First-principles data

We ran SevenNet-l3i5 (machine-learned potential) on a neutral Na-on-Li antisite in NaLiTa2O6 (R3) (relative to the pure elements, supercell of 40 atoms) and found that its ΔE_f is 0.33 eV.

When a neutral Ta vacancy in TaW (Cmmm) (32-atom cell, W-rich) is calculated with PBE, the ΔE_f is 3.46 eV.

When a neutral As-on-P antisite in In2Ga2As3P (Fmm2) (32-atom supercell at -1% (010) epitaxial strain ({100} in tetragonal indexing), pure-element chemical potentials) is calculated with PBEsol, the ΔE_f is 0.12 eV.

When the neutral Bi vacancy (site 2 of 2) in Bi2Sb2SeTe5 (Cm) (relative to the pure elements, supercell of 30 atoms) is calculated with PET-OMat-S+D3(BJ) (machine-learned potential), the ΔE_f is 1.99 eV.

When a neutral monovacancy (site 2 of 2) in 2H graphite (C) (relative to the pure elements, supercell of 36 atoms) is calculated with RPBE (remark: doubtful: it includes the strain energy of another functional's geometry), the ΔE_f is 7.65 eV.

We ran LDA on the neutral In vacancy in luzonite-type In3GaAs4 (P-43m) (relative to the pure elements, supercell of 32 atoms) and found that its ΔE_f is 3.26 eV.

When the neutral Co vacancy (site 1 of 2) in Co3NiSi8 (Cmmm) (relative to the pure elements, supercell of 24 atoms) is calculated with PBEsol, the ΔE_f is 2.83 eV.

When a neutral native Hf interstitial in HfSSe (P2/m) (relative to the pure elements, supercell of 24 atoms) is calculated with LDA (remark: doubtful: it includes the strain energy of another functional's geometry), the ΔE_f is -1.40 eV.

We ran PBEsol on a neutral As vacancy (site 3 of 3) in In2Ga3As3Sb2 (Cm) (30-atom cell, from the pure elements) and found that its ΔE_f is 1.63 eV.

When a neutral native Tl interstitial in PtTl2 (I4/mcm) (24-atom cell, Tl-rich growth conditions) is calculated with r2SCAN+SOC (remark: doubtful: it includes the strain energy of another functional's geometry), the ΔE_f is 2.03 eV.

We ran MACE-MPA-0 (machine-learned potential) on a neutral Ge vacancy (site 3 of 3) in Ge3C (P-6m2) (32-atom cell, Ge-rich) and found that its ΔE_f is 0.44 eV.

We ran PBE on a neutral native Ge interstitial in Ti5Ge3 (P63/mcm) (32-atom cell, Ti-rich growth conditions) (remark: doubtful: it includes the strain energy of another functional's geometry) and found that its ΔE_f is 1.92 eV.

We ran rev-vdW-DF2 on the neutral Hg vacancy in HgZnSSe (R3m) (relative to the pure elements, supercell of 28 atoms) (remark: doubtful: it includes the strain energy of another functional's geometry) and found that its ΔE_f is 1.86 eV.

When the neutral N vacancy (site 2 of 2) in delta-MoN (P63mc) (32-atom cell, N-rich growth conditions) is calculated with MACE-MPA-0 (machine-learned potential) (remark: doubtful), the ΔE_f is 1.30 eV.

We ran MACE-MPA-0 (machine-learned potential) on the neutral Al vacancy in AlGaO3 (R3c) (relative to the pure elements, supercell of 40 atoms) and found that its ΔE_f is 12.01 eV.

When a neutral N vacancy in Nb2CN (R-3m) (28-atom cell, from the pure elements) is calculated with PBE (remark: doubtful: it includes the strain energy of another functional's geometry), the ΔE_f is 1.15 eV.

We ran AM05 on a neutral Al vacancy (next to 8 Al, 2 Nb and 2 Ta) in TaNbAl6 (C2/m) (24-atom cell, from the pure elements) (remark: doubtful: it includes the strain energy of another functional's geometry) and found that its ΔE_f is 2.47 eV.

We ran SevenNet-l3i5+D3(BJ) (machine-learned potential) on the neutral F vacancy in cubic BaF2 (24-atom cell, Ba-rich growth conditions) and found that its ΔE_f is -0.31 eV.

When a neutral Ta-on-Si antisite (next to 4 Mo, 5 Si and 1 Ta) in TaWMo2Si8 (Pmmm) (24-atom cell, from the pure elements) is calculated with r2SCAN+rVV10 (remark: doubtful: it includes the strain energy of another functional's geometry), the ΔE_f is 2.31 eV.

When the neutral Zn vacancy (site 1 of 3) in MgZnSe2 (P3m1) (relative to the pure elements, supercell of 36 atoms) is calculated with PBE, the ΔE_f is 3.63 eV.

When a neutral Mg-on-Zn antisite in MgZn3O4 (Pm-3m) (relative to the pure elements, supercell of 32 atoms) is calculated with PBE, the ΔE_f is -2.84 eV.

When the neutral Hf vacancy (site 1 of 2) in Hf2ZrTiN4 (R3m) (relative to the pure elements, supercell of 32 atoms) is calculated with PET-OMat-S (machine-learned potential), the ΔE_f is 2.34 eV.

When a neutral O vacancy (site 4 of 4) in Ge3SiO8 (C2) (24-atom cell, from the pure elements) is calculated with SevenNet-0 (machine-learned potential), the ΔE_f is 3.46 eV.

When the neutral Si vacancy (next to 1 C) in Si7C (P-43m) (32-atom cell, Si-rich growth conditions) is calculated with SCAN (remark: doubtful: it includes the strain energy of another functional's geometry), the ΔE_f is 2.71 eV.

When neutral O at an interstitial site in fcc Pd (relative to the pure elements, supercell of 27 atoms) is calculated with LDA (remark: doubtful: it includes the strain energy of another functional's geometry), the ΔE_f is -0.48 eV.

We ran LDA on a neutral native Ge interstitial in antifluorite Mg2Ge (24-atom cell, Mg-rich growth conditions) (remark: doubtful) and found that its ΔE_f is 2.52 eV.

We ran r²SCAN on the neutral C vacancy (next to 3 Mo and 3 W) in W2MoC3 (P-6m2) (relative to the pure elements, supercell of 24 atoms) and found that its ΔE_f is 2.80 eV.

When a neutral Sn vacancy in vacancy-ordered double perovskite Rb2SnCl6 (Fm-3m) (36-atom cell, from the pure elements) is calculated with PBEsol (remark: doubtful: the run may have ended in a false, metastable or unconverged electronic or spin state), the ΔE_f is 8.51 eV.

We ran SevenNet-l3i5 (machine-learned potential) on a neutral Te-on-Cd antisite in a sheet of PbCdTe2 (relative to the pure elements, supercell of 36 atoms) and found that its ΔE_f is 1.11 eV.

We ran PBE on the neutral P vacancy (site 1 of 2) in CdP2 (Pna21) (24-atom cell, Cd-rich growth conditions) and found that its ΔE_f is 1.83 eV.

We ran rev-vdW-DF2 on a neutral Te vacancy (site 3 of 5) in AlSb2BiTe5 (P3m1) (36-atom cell, from the pure elements) and found that its ΔE_f is 1.37 eV.

We ran PET-OMat-S (machine-learned potential) on neutral Li at an interstitial site in ScGaO3 (R3c) (relative to the pure elements, supercell of 40 atoms) and found that its ΔE_f is -0.51 eV.